* Cu/Ir(2 ML)/Rh(111) (single adatom, pseudomorphic film): transition-state theory on r2SCAN+rVV10 with PBEsol's prefactor (remark: not checked against measurements; the program warned about an electronic state; the slab's magnetism may be an artefact; the added element's arrangement is assumed; only a scale, as the barrier is under 3 kT) single-path hopping rate in the most favourable direction at 400 °C 1.4e+11 s⁻¹
* a single Mo adatom on Mo(100): transition-state theory on r2SCAN+rVV10 with PBEsol's prefactor (remark: this method missed its lab check on barriers; the search for paths was incomplete; a lower route may have been missed; a saddle lies slightly off the traced path; probably depends on the cell's size; the slab's magnetism may be an artefact) single-path hopping rate in the most favourable direction at 25 °C 1.4e-20 s⁻¹, single-path hopping rate in the most favourable direction at 100 °C 4.6e-14 s⁻¹, single-path hopping rate in the most favourable direction at 250 °C 1.2e-06 s⁻¹, single-path hopping rate in the most favourable direction at 400 °C 0.015 s⁻¹
* H/Ru(0001) (single adatom): transition-state theory on PBEsol with r2SCAN+rVV10's prefactor (remark: the same calculation in r2SCAN+rVV10 missed its lab check on barriers; only a scale, as the barrier is under 3 kT) single-path hopping rate in the most favourable direction at 400 °C 1.2e+12 s⁻¹
* single adsorbed ruthenium atom on (111)-oriented iridium strained 1.5% in biaxial tension: transition-state theory on RPBE with r2SCAN+rVV10's prefactor (remark: not checked against measurements; functionals disagree on its spin) single-path hopping rate in the most favourable direction at 25 °C 1.3e+06 s⁻¹, single-path hopping rate in the most favourable direction at 100 °C 2.4e+07 s⁻¹, single-path hopping rate in the most favourable direction at 250 °C 6.5e+08 s⁻¹, single-path hopping rate in the most favourable direction at 400 °C 4.1e+09 s⁻¹
* single Mo adatom on Cu(111) with Zr in a quarter of its top layer: transition-state theory on r2SCAN+rVV10 (remark: not checked against measurements; the added element's arrangement is assumed; only a scale, as the barrier is under 3 kT) single-path hopping rate in the most favourable direction at 100 °C 1.1e+11 s⁻¹, single-path hopping rate in the most favourable direction at 250 °C 2.5e+11 s⁻¹, single-path hopping rate in the most favourable direction at 400 °C 3.8e+11 s⁻¹
* one Mo atom adsorbed on Si(111) with each topmost Si atom capped by a single Cl: transition-state theory on PBEsol with r2SCAN+rVV10's prefactor (remark: the same calculation in r2SCAN+rVV10 missed its lab check on barriers; it has partly or wholly broken a bond of the surface; assumes that the spin changes freely along the path) single-path hopping rate in the most favourable direction at 25 °C 1.7e-10 s⁻¹, single-path hopping rate in the most favourable direction at 100 °C 6.3e-06 s⁻¹, single-path hopping rate in the most favourable direction at 250 °C 1.0 s⁻¹, single-path hopping rate in the most favourable direction at 400 °C 760 s⁻¹
* a single Ru adatom on Co(0001) with Pd in a quarter of its top layer: transition-state theory on r2SCAN+rVV10 with RPBE's prefactor (remark: not checked against measurements; the added element's arrangement is assumed) single-path hopping rate in the most favourable direction at 25 °C 0.54 s⁻¹, single-path hopping rate in the most favourable direction at 100 °C 220 s⁻¹, single-path hopping rate in the most favourable direction at 250 °C 220000 s⁻¹, single-path hopping rate in the most favourable direction at 400 °C 9.8e+06 s⁻¹
* Cu/Pd(110) (single adatom): transition-state theory on RPBE with PBEsol's prefactor (remark: the same calculation in r2SCAN+rVV10 missed its lab check on barriers; the slab's magnetism may be an artefact) single-path hopping rate in the most favourable direction at 25 °C 5.3e+06 s⁻¹, single-path hopping rate in the most favourable direction at 100 °C 7.3e+07 s⁻¹, single-path hopping rate in the most favourable direction at 250 °C 1.5e+09 s⁻¹, single-path hopping rate in the most favourable direction at 400 °C 7.8e+09 s⁻¹
* single W adatom on diamond(111), with one H on each top C atom: transition-state theory on HSE06//r2SCAN+rVV10 (remark: the same calculation in r2SCAN+rVV10 missed its lab check on barriers; a lower site between the capping atoms may have been missed; the prefactor is assumed, and may be tenfold off; only a scale, as the barrier is under 3 kT) single-path hopping rate in the most favourable direction at 25 °C 5.7e+12 s⁻¹, single-path hopping rate in the most favourable direction at 100 °C 7.3e+12 s⁻¹, single-path hopping rate in the most favourable direction at 250 °C 1e+13 s⁻¹, single-path hopping rate in the most favourable direction at 400 °C 1.4e+13 s⁻¹
* Cl/Ti(0001) (single adatom): transition-state theory on PBEsol (remark: the same calculation in r2SCAN+rVV10 missed its lab check on barriers; the program warned about an electronic state) single-path hopping rate in the most favourable direction at 25 °C 3.8e+10 s⁻¹, single-path hopping rate in the most favourable direction at 100 °C 9.5e+10 s⁻¹
* a single Ru adatom on W(110) with In in a quarter of its top layer: transition-state theory on r2SCAN+rVV10 (remark: not checked against measurements; the added element's arrangement is assumed) single-path hopping rate in the most favourable direction at 25 °C 2.2e-19 s⁻¹, single-path hopping rate in the most favourable direction at 100 °C 3.8e-13 s⁻¹, single-path hopping rate in the most favourable direction at 250 °C 5e-06 s⁻¹, single-path hopping rate in the most favourable direction at 400 °C 0.044 s⁻¹
* isolated Ir adatom on strained Ta(110) (in-plane ε$_{xx}$ = ε$_{yy}$ = −3%): transition-state theory on PBEsol with r2SCAN+rVV10's prefactor (remark: not checked against measurements) single-path hopping rate in the most favourable direction at 25 °C 0.50 s⁻¹, single-path hopping rate in the most favourable direction at 100 °C 160 s⁻¹, single-path hopping rate in the most favourable direction at 250 °C 110000 s⁻¹, single-path hopping rate in the most favourable direction at 400 °C 4.2e+06 s⁻¹
* isolated Au adatom on Au(111) biaxially compressed by 1.5%: transition-state theory on RPBE with r2SCAN+rVV10's prefactor (remark: not checked against measurements; only a scale, as the barrier is under 3 kT) single-path hopping rate in the most favourable direction at 250 °C 1.5e+11 s⁻¹, single-path hopping rate in the most favourable direction at 400 °C 2.4e+11 s⁻¹
* isolated Cu adatom on single-layer WSe$_2$: transition-state theory on HSE06//r2SCAN+rVV10 with r2SCAN+rVV10's prefactor (remark: the same calculation in r2SCAN+rVV10 missed its lab check on barriers) single-path hopping rate in the most favourable direction at 25 °C 1.7e+11 s⁻¹
* isolated Co adatom on single-layer WS$_2$: transition-state theory on rev-vdW-DF2 with r2SCAN+rVV10's prefactor (remark: the same calculation in r2SCAN+rVV10 missed its lab check on barriers) single-path hopping rate in the most favourable direction at 25 °C 0.0036 s⁻¹, single-path hopping rate in the most favourable direction at 100 °C 3.9 s⁻¹, single-path hopping rate in the most favourable direction at 250 °C 12000 s⁻¹, single-path hopping rate in the most favourable direction at 400 °C 970000 s⁻¹
* one adsorbed Ti atom on the bare (10$\bar{1}$0) surface of GaN: transition-state theory on rev-vdW-DF2 with r2SCAN+rVV10's prefactor (remark: the same calculation in r2SCAN+rVV10 missed its lab check on barriers; the adatom is metastable, as it's lower once it enters or rearranges the surface; assumes that the spin changes freely along the path) single-path hopping rate in the most favourable direction at 25 °C 8.6e-05 s⁻¹, single-path hopping rate in the most favourable direction at 100 °C 0.22 s⁻¹, single-path hopping rate in the most favourable direction at 250 °C 1700 s⁻¹, single-path hopping rate in the most favourable direction at 400 °C 250000 s⁻¹
* single W adatom on clean α-Al$_2$O$_3$(0001): transition-state theory on HSE06//r2SCAN+rVV10 with r2SCAN+rVV10's prefactor (remark: the same calculation in r2SCAN+rVV10 missed its lab check on barriers; assumes that the spin changes freely along the path) single-path hopping rate in the most favourable direction at 25 °C 0.33 s⁻¹, single-path hopping rate in the most favourable direction at 100 °C 150 s⁻¹, single-path hopping rate in the most favourable direction at 250 °C 160000 s⁻¹, single-path hopping rate in the most favourable direction at 400 °C 7.5e+06 s⁻¹
* a single Mn adatom on bare β-Si3N4(0001): transition-state theory on PBEsol with r2SCAN+rVV10's prefactor (remark: the same calculation in r2SCAN+rVV10 missed its lab check on barriers; the surface is metastable, as it has a lower form) single-path hopping rate in the most favourable direction at 25 °C 1e-15 s⁻¹, single-path hopping rate in the most favourable direction at 100 °C 3.5e-10 s⁻¹, single-path hopping rate in the most favourable direction at 250 °C 0.00068 s⁻¹, single-path hopping rate in the most favourable direction at 400 °C 2.1 s⁻¹
* one adsorbed Si atom on the bare (100) surface of TiN: transition-state theory on r2SCAN+rVV10 (remark: this method missed its lab check on barriers) single-path hopping rate in the most favourable direction at 25 °C 1.4e-05 s⁻¹, single-path hopping rate in the most favourable direction at 100 °C 0.043 s⁻¹, single-path hopping rate in the most favourable direction at 250 °C 420 s⁻¹, single-path hopping rate in the most favourable direction at 400 °C 68000 s⁻¹
* a single Co adatom on monolayer MoTe2: transition-state theory on HSE06//r2SCAN+rVV10 with r2SCAN+rVV10's prefactor (remark: the same calculation in r2SCAN+rVV10 missed its lab check on barriers; the adatom is metastable, as it's lower once it enters or rearranges the surface; assumes that the spin changes freely along the path; only a scale, as the barrier is under 3 kT) single-path hopping rate in the most favourable direction at 250 °C 1.8e+12 s⁻¹, single-path hopping rate in the most favourable direction at 400 °C 2.9e+12 s⁻¹
* isolated Mo adatom on single-layer MoS$_2$: transition-state theory on PBEsol with r2SCAN+rVV10's prefactor (remark: the same calculation in r2SCAN+rVV10 missed its lab check on barriers; assumes that the spin changes freely along the path; functionals disagree on its spin) single-path hopping rate in the most favourable direction at 25 °C 0.036 s⁻¹, single-path hopping rate in the most favourable direction at 100 °C 23 s⁻¹, single-path hopping rate in the most favourable direction at 250 °C 36000 s⁻¹, single-path hopping rate in the most favourable direction at 400 °C 2.1e+06 s⁻¹
* Hf self-adatom on Hf(0001): transition-state theory on r2SCAN+rVV10 with PBEsol's prefactor (remark: this method missed its lab check on barriers; the slab's magnetism may be an artefact; only a scale, as the barrier is under 3 kT) single-path hopping rate in the most favourable direction at 100 °C 8.2e+10 s⁻¹, single-path hopping rate in the most favourable direction at 250 °C 1.7e+11 s⁻¹, single-path hopping rate in the most favourable direction at 400 °C 2.6e+11 s⁻¹